DFT results

monoclinic ordered K$_{0.5}$Na$_{0.5}$BO$_{2}$ (P2$_{1}$/m) by HSE => theoretical lowest direct bandgap 5.82 eV, ρ 2.20 g/cc
tetragonal CoGa$_{2}$Se$_{4}$ (I$\bar{4}$) by r²SCAN => theoretical lowest direct bandgap 1.49 eV